crystal & symmetry & system & method & remark & result & experiment \\
\hline
ZnGa₂O₄ & Imma & - & r2SCAN+D4 & doubtful & hole mass (harmonic mean over directions) 1.726 m_e & - \\
TaVSn₂ & I4mm & at 2 GPa & r²SCAN & - & change in volume -1.697 % & - \\
NiAs-type FeTe & - & - & r2SCAN-L & - & net moment 1.15 μB per atom & - \\
Li₂CdSnS₃Se & Cm & - & vdW-DF3-opt1 & - & energy of formation -0.92 eV per atom & - \\
Cd₃Be₂SSe₄ & R3m & - & PBEsol & - & energy of formation -0.58 eV per atom & - \\
NbW & Cmme & - & r²SCAN & - & resistivity at 300 K 7.9 μΩ cm & - \\
CaMgAu₂Si & I4̄m2 & - & MACE-MPA-0 (machine-learned potential) & without LO-TO splitting & top optical phonon 259 cm⁻¹ & - \\
KNaHgF₆ & P312 & - & r²SCAN & - & density 3.893 g/cm³; mean distance to the nearest neighbour 2.166 Å; lattice constant a 5.817 Å; lattice constant c 5.483 Å; mean distance from the K site to its 6 nearest neighbours 2.655 Å & - \\
TiO₂ & Pca2₁ & on the lattice of HfO2 & TASK & - & theoretical band gap 2.77 eV & unstrained TiO2 (phase not stated): band gap 3.03 eV (300 K) \\
HgZnSn2P4 & I-4 & - & HSEsol & - & mean electron mass 0.07 electron masses & - \\
Cs3KRb2Au3F3 & Cm & - & PET-MAD-S 1.6 (machine-learned potential) & - & volume 31.6 Å³ per atom & - \\
PtCoSi & F4̄3m & on the lattice of PtPdSi & HSE06 & - & theoretical band gap 0.00 eV & - \\
Ca₄AsSeSCl & I4̄m2 & +1% uniaxial strain along [100], other dimensions held & PBEsol & doubtful & static permittivity 13.4 & - \\
Zn₈SnGe₃O₁₆ & Cm & - & rigid-ion Morse (force field) & doubtful: the cell isn't fully relaxed & elastic Debye temperature 510.7 K & - \\
Ir₂CuAl & P4mm & - & PBEsol & - & lowest optical phonon at the zone centre (negative if imaginary) 104.8 cm⁻¹ & - \\
Sr₂Cr₂OSe₂F₂ & I4/mmm & at 12 GPa & r²SCAN & - & lowest optical phonon at the zone centre (negative if imaginary) 104.6 cm⁻¹ & - \\
Sr₂Pb₄Sb₃As & Cm & - & vdW-DF3-opt1 & - & theoretical band gap 0.15 eV & - \\
YNiBi & P6₃/mmc & - & TPSS & - & energy of formation -0.53 eV per atom & - \\
In2AsPSe8 & P1 & - & r2SCAN+D3(BJ) & without LO-TO splitting & top optical phonon 434 cm⁻¹ & - \\
Ca₃AlO & Pm3̄m & - & HSE06 & - & bulk modulus 53 GPa & - \\
CaAg2Ge2 & I4/mmm & - & PBEsol & - & resistivity from phonons at 300 K (in the basal plane) 13.53 μΩ cm; resistivity from phonons at 300 K (along c) 7.681 μΩ cm; electron-phonon coupling constant λ 0.285; electrons' mean free path at 300 K 14.29 nm & - \\
CsRbPbZn₂S₄ & Cm & - & PBEsol & - & bulk modulus 30 GPa & - \\
InSbS₃ & Cmc2₁ & - & MACE-MPA-0+D3(BJ) (machine-learned potential) & - & lowest optical phonon at the zone centre (negative if imaginary) 23.77 cm⁻¹ & - \\
HfZrRh₆ & P4/mmm & on the lattice of HfNbRh6 & r²SCAN & - & density of states within about 0.2 eV of the Fermi level 0.754 states/eV per atom & - \\